Computed values

When NbBAsO [No. 129] is calculated with vdW-DF-cx, the density of states within about 0.2 eV of the Fermi level is 0.492 states/eV per atom.
When Ni₂In [No. 164] is calculated with mBEEF, the density of states within about 0.2 eV of the Fermi level is 0.655 states/eV per atom and the energy relative to the P63/mmc structure is -27.55 meV/atom.
We ran HSE on TiNbRu₂Co₂ [No. 44] (ε_biax = +0.75% in the (010) plane) and found that its density of states within about 0.2 eV of the Fermi level is 0.847 states/eV per atom, its energy relative to the unstrained cell is 1.736 meV/atom and its mean in-plane stress, positive in tension is 2.604 GPa.
We ran r²SCAN on HfZrFe₇ [No. 8] and found that its density of states within about 0.2 eV of the Fermi level is 0.528 states/eV per atom, its spin polarisation near the Fermi level is -9.47 % and its largest spin moment on one atom is 2.545 μB.